Simulation summary

HSE06+D3(BJ)//r²SCAN+rVV10 gives 4-atom Pt nucleus on a substrate-free MoS2 monolayer with one S vacancy for every 16 top S sites (putative global minimum, unreacted with the surface) (remark: the same calculation in r2SCAN+rVV10 missed its lab check) a binding energy per atom relative to free atoms (positive = bound) of 4.38 eV.

r²SCAN+rVV10 gives Bi_5/H:Si(100)-(2×1), each dimer atom singly H-capped (putative global minimum, unreacted with the surface) (remark: this method missed its lab check) a binding energy per atom relative to free atoms (positive = bound) of 1.97 eV.